Calculated properties

According to r2SCAN+rVV10, CdZnSeS (space group P3m1) has a formation energy of -0.8 eV per atom.
At the r2SCAN level, Ba4NiFeRe2O12 (space group R-3m) shows a shear modulus of 69 GPa and a Young's modulus of 179 GPa.
At the HSE06 level, Pa$_{3}$Rh$_{3}$Sb$_{4}$ (space group R3m) shows a calculated band gap of 0.3 eV.
At the LDA level, TiPtSb (space group F-43m) shows a net magnetic moment of 0.3 μB per atom.
At the r2SCAN+U level, Nd$_{2}$Mn$_{2}$O$_{7}$ (space group Fd$\bar{3}$m) (remark: 4f moments left out) shows a net magnetic moment of 0.5 μB per atom.
At the r2SCAN+U level, CuHg$_{3}$O$_{4}$ (space group C2/c) shows a formation energy of -0.5 eV per atom.
At the r2SCAN level, Zn2In3Sn (space group P-4m2) shows a formation energy of 0.0 eV per atom.
At the r2SCAN level, the (100) facet of Li$_{3}$Mn$_{3}$Sn$_{2}$ (space group Cmmm) shows a surface energy of 0.8 J/m².